Computed values

* low-density a-InGaZnO₄ (ρ = 5.24 g/cm³), In atom (with a share of the trapped electrons; neighbours O at 2.15, 2.29, 2.31 and 2.54 Å; nearest metal In at 2.86 Å; 3.44 Å from the defect) at interstitial H (charge -1; as a hydroxyl; nearest metals In at 2.6 Å, Zn at 2.6 Å, Ga at 3.0 Å, Ga at 3.0 Å and Ga at 3.1 Å): r²SCAN (remark: such values missed their lab check, which had only other elements; a learned potential made the glass; metals trap two of the electrons, and in HSE06 such forms are almost never as stable as charge +1) indium-115 quadrupolar coupling C_Q -378 MHz, quadrupolar asymmetry parameter η_Q 0.78